Computed values

Q: What does HSE06 on r2SCAN geometries give for an extra Ni atom in amorphous La2O3 (Fermi level at mid-gap) (remark: not checked against measurements; a learned potential made the glass)?
A: The energetically favoured charge state is 2 e.

Task: estimate the HSE06 on r2SCAN geometries result for an Co atom inserted into amorphous WO3 (electron chemical potential at midgap) (remark: not checked against measurements; a learned potential made the glass).
Answer: energetically favoured charge state 2 e